Calculated properties

crystal & space group & functional & states at Fermi level with spin-orbit coupling [per eV per atom] \\
\hline
Nb4W2Ge3C3 & C2/c & r²SCAN & 0.46 \\
Y₆GeSb₂Se₃ & C2/m & r2SCAN+rVV10 & 0.29 \\
Ba₄ZnBi₄ & P4₂/nmc & r2SCAN+rVV10 & 0.74 \\
Ni₃Pt₂Ga₂ & C2/m & r²SCAN & 0.64 \\
Sc₄BiSb₂As & P2/m & r²SCAN & 0.14 \\
LiPaPt6 & P4/mmm & r²SCAN & 0.73 \\
Mg4AlSn & P4/mmm & r²SCAN & 0.33 \\
Ti₃NbSb & P-1 & r²SCAN & 0.70 \\